DFT results

formula, case, theory, remark, result
adsorbate-free Ru (0001) facet, "C atom (in C2H6N; bonded to 3 H and N; one of 2 alike) of the adsorbed product of the step Hf(NMe2)4 → Hf(NMe2)3* + NMe2*, coverage 0.99 × 10¹⁴ cm⁻²", r2SCAN on r2SCAN+rVV10 geometries, the product may have lower forms, "Bader charge of C (ground state) 0.31 e; Bader charge of C (with the core hole, counting its charge) -0.78 e; adsorbate's gain of Bader electrons with the core hole (which overstates the charge transfer) 0.62; range of the initial-state C 1s shifts over the like atoms (highest less lowest) 0.28 eV"
amorphous Al2O3 bearing 7.2 fluorine atoms per square nanometer, "C atom (in CH3; bonded to 3 H, and to Al of the surface) of reacted InMe3 (split into C2H6In (on F) and CH3 (on Al)), coverage 0.90 × 10¹⁴ cm⁻²", r2SCAN on r2SCAN+rVV10 geometries, "one small patch, and a learned potential made the glass; the surface is metastable, as it has a lower form; other products may be lower", "Bader charge of C (ground state) -0.73 e; Bader charge of C (with the core hole, counting its charge) -1.39 e; adsorbate's gain of Bader electrons with the core hole (which overstates the charge transfer) 0.17"
"dried amorphous SiO2, with strained, exposed Si and 1.4 free OH per nm²", "C atom (in C2H5O; bonded to 3 H and C) of reacted Si(OEt)4 (split into C6H15O3Si (on O) and C2H5O (on Si)), coverage 0.69 per nm²", r2SCAN on r2SCAN+rVV10 geometries, "one small patch, and a learned potential made the glass; the surface is metastable, as it has a lower form; other products may be lower", "Bader charge of C (ground state) 0.04 e; Bader charge of C (with the core hole, counting its charge) -1.11 e; adsorbate's gain of Bader electrons with the core hole (which overstates the charge transfer) 0.07"
"Mo(110)-(2×1)-O (θ = 1/2, 3-fold hollow sites)", "C atom (bonded to 3 F and C; one of 2 alike) of intact adsorbed hexafluoroacetylacetone (enol), coverage 0.89 × 10¹⁴ cm⁻²", r2SCAN on r2SCAN+rVV10 geometries, "at best metastable, as a reacted form is lower", "Bader charge of C (ground state) 1.80 e; Bader charge of C (with the core hole, counting its charge) 0.81 e; adsorbate's gain of Bader electrons with the core hole (which overstates the charge transfer) 0.51"
amorphous HfO2 with 6.7 OH per nm², "C atom (bonded to 2 H and 2 C; one of 2 alike) of intact adsorbed BuOH, coverage 0.84 per nm²", r2SCAN on r2SCAN+rVV10 geometries, "one small patch, and a learned potential made the glass", "Bader charge of C (ground state) 0.06 e; Bader charge of C (with the core hole, counting its charge) -1.08 e; adsorbate's gain of Bader electrons with the core hole (which overstates the charge transfer) 0.10; range of the initial-state C 1s shifts over the like atoms (highest less lowest) 0.07 eV"
"O-terminated TiN(111) (1 ML of O on the sites of the next N layer, with H on one third of the O atoms)", "C atom (in C6H19N2Si, which has no bond to the surface; bonded to 3 H and Si; C-Si 1.87 Å) of reacted SiMe2(NMe2)2 (turned into C6H19N2Si (with H from the slab, with no bond to the surface)), coverage 1.08 × 10¹⁴ cm⁻²", r2SCAN on r2SCAN+rVV10 geometries, an idealized termination; other products may be lower, Bader charge of C (ground state) -0.71 e
adsorbate-free W (110) facet, "C atom (in C6H6N; bonded to H and 2 C, and to 2 W of the surface) of the adsorbed product of the step aniline → NHPh* + H* (aniline dissociates at a bond to H), coverage 0.88 × 10¹⁴ cm⁻²", r2SCAN on r2SCAN+rVV10 geometries, the product may have lower forms, "Bader charge of C (ground state) -0.26 e; Bader charge of C (with the core hole, counting its charge) -1.20 e; adsorbate's gain of Bader electrons with the core hole (which overstates the charge transfer) 0.83"
H-capped Si(111) with H bonded 1:1 to the top-layer Si atoms, "C atom (in C9H24HfN3; bonded to 3 H and C; one of 3 alike) of the adsorbed product of the step Si-H* + Hf(NEtMe)4 → Si-Hf(NEtMe)3* + HNEtMe, coverage 0.87 × 10¹⁴ cm⁻²", r2SCAN on r2SCAN+rVV10 geometries, the product may have lower forms, "Bader charge of C (ground state) 0.01 e; Bader charge of C (with the core hole, counting its charge) -1.08 e; adsorbate's gain of Bader electrons with the core hole (which overstates the charge transfer) 0.12"
adsorbate-free Ir (111) facet, "C atom (bonded to 2 H and 2 C; one of 2 alike) of intact adsorbed Ru(EtCp)2, coverage 0.98 × 10¹⁴ cm⁻²", r2SCAN on r2SCAN+rVV10 geometries, "partly dissociated, with a bond stretched by over 18%; at best metastable, as a reacted form is lower", Bader charge of C (ground state) 0.10 e; range of the initial-state C 1s shifts over the like atoms (highest less lowest) 0.18 eV